Simulation summary

[r²SCAN] C₆Nb₂Ta₃V (P3m1): ρ_calc = 10.90 g/cc, mean nearest-neighbour distance = 2.201 Å, cell length a = 3.134 Å, c = 15.26 Å, ⟨d⟩ from the V site to its 6 NNs = 2.149 Å
[r2SCAN+D3(BJ)] C₂Nb₄SSeTe₂ (Cm): ρ_calc = 7.040 g/cc, mean nearest-neighbour distance = 2.416 Å, cell length a = 19.41 Å, cell parameter along the b axis = 3.350 Å, c = 5.792 Å, angle β between the conventional lattice vectors a and c = 107.3 deg
[r²SCAN] B₃NP₂ (P3m1): ρ_calc = 3.074 g/cc, mean nearest-neighbour distance = 1.767 Å, cell length a = 3.030 Å, c = 14.73 Å, ⟨d⟩ from the N site to its 4 NNs = 1.753 Å
[r²SCAN] CoTa₂V (Immm) (remark: doubtful): ρ_calc = 13.10 g/cc, mean nearest-neighbour distance = 2.688 Å, mean separation ⟨d⟩ between vanadium and its 8 closest neighbors = 2.688 Å
[PBEsol] Se₂SnTe₂Ti (C2/m): ρ_calc = 5.999 g/cc, mean nearest-neighbour distance = 2.666 Å, cell length a = 13.76 Å, cell parameter along the b axis = 3.660 Å, c = 7.050 Å, angle β between the conventional lattice vectors a and c = 115.3 deg
[r2SCAN+D3(BJ)] Sn2S3Te (Pm): ρ_calc = 4.918 g/cc, mean nearest-neighbour distance = 2.629 Å, cell length a = 6.514 Å, cell parameter along the b axis = 3.772 Å, c = 6.683 Å, angle β between the conventional lattice vectors a and c = 108.5 deg
[r²SCAN] HfSiTi (Ima2): ρ_calc = 8.261 g/cc, mean nearest-neighbour distance = 2.643 Å, cell length a = 5.054 Å, cell parameter along the b axis = 6.375 Å, c = 6.350 Å, ⟨d⟩ from the Ti site to its 15 NNs = 3.078 Å
[r²SCAN] Cs₃RbTe₂ (P4̄m2): ρ_calc = 3.512 g/cc, mean nearest-neighbour distance = 3.833 Å, cell length a = 6.277 Å, c = 8.874 Å, ⟨d⟩ from the Te site to its 8 NNs = 3.844 Å
[r²SCAN] Mg₄MnSe₂Te₃ (Imm2) (remark: not the ground state): ρ_calc = 3.801 g/cc, mean nearest-neighbour distance = 2.680 Å, cell length a = 4.427 Å, cell parameter along the b axis = 4.427 Å, c = 30.89 Å, ⟨d⟩ from the Mg site to its 4 NNs = 2.692 Å
[r²SCAN] F₅KRbSc (Pmmm): ρ_calc = 2.825 g/cc, mean nearest-neighbour distance = 2.242 Å, cell length a = 4.040 Å, cell parameter along the b axis = 6.073 Å, c = 6.339 Å, ⟨d⟩ from the Sc site to its 6 NNs = 1.998 Å
[r²SCAN] Ag₂Pt₂Zn (I4/mmm): ρ_calc = 14.35 g/cc, mean nearest-neighbour distance = 2.721 Å, cell length a = 2.864 Å, c = 18.94 Å, ⟨d⟩ from the Pt site to its 13 NNs = 2.829 Å
[PBEsol] Ca₄FeMnN₄ (Cm) (remark: not the ground state): ρ_calc = 3.671 g/cc, mean nearest-neighbour distance = 2.028 Å, cell length a = 10.68 Å, cell parameter along the b axis = 4.926 Å, c = 6.545 Å, angle β between the conventional lattice vectors a and c = 120.7 deg
[r²SCAN] HfN₂W₂ (Immm): ρ_calc = 15.95 g/cc, mean nearest-neighbour distance = 2.191 Å, cell length a = 3.009 Å, cell parameter along the b axis = 4.313 Å, c = 9.213 Å, ⟨d⟩ from the W site to its 4 NNs = 2.189 Å
[r²SCAN] AsBaLuO₆Sr (F4̄3m): ρ_calc = 7.259 g/cc, mean nearest-neighbour distance = 2.083 Å, cell length a = 8.054 Å, mean separation ⟨d⟩ between barium and its 12 closest neighbors = 2.852 Å, mean separation ⟨d⟩ between strontium and its 12 closest neighbors = 2.852 Å
[r²SCAN] MgO₂Zn (P4/mmm): ρ_calc = 5.305 g/cc, mean nearest-neighbour distance = 2.117 Å, cell length a = 2.999 Å, c = 4.235 Å, ⟨d⟩ from the Zn site to its 4 NNs = 2.119 Å
[PBEsol] In₁₀NP (P2/m): ρ_calc = 7.084 g/cc, mean nearest-neighbour distance = 2.776 Å, cell length a = 6.272 Å, cell parameter along the b axis = 3.639 Å, average first-shell bond length around the In site = 3.268 Å